Calculated properties

1. orthorhombic HfTaZn [Ima2, #46]: HSE computed Eg 0.0 eV
2. trigonal TiNb2CN2 [P-3m1, #164]: AM05 computed Eg 0.0 eV